With r²SCAN, we obtain for Y₅AlSb₆ (R3, No. 146) a density of 4.659 g/cm³, a mean distance to the nearest neighbour of 2.861 Å, a lattice constant a of 8.902 Å, a lattice constant c of 18.73 Å and a mean distance from the Y site to its 4 nearest neighbours of 3.042 Å.

With GGA-PBEsol, we obtain for TaZr₂MoP₄ (Pmm2, No. 25) (on the lattice of TaNb2MoP4) an electron-phonon coupling constant λ of 0.551 and an electrons' mean free path at 300 K of 2.857 nm.

With GGA-PBEsol, we obtain for Na₂HfF₆ (P3̄1m, No. 162) a lowest optical phonon at the zone centre (negative if imaginary) of 78.18 cm⁻¹, a mean electronic relative permittivity of 2.075, a long-wavelength refractive index (mean over directions) of 1.440 and a birefringence (extraordinary less ordinary index) of 0.006.

With r2SCAN+SOC, we obtain for Ga₄P₃N (Pm3̄m, No. 221) a formation energy of 0.2 eV per atom.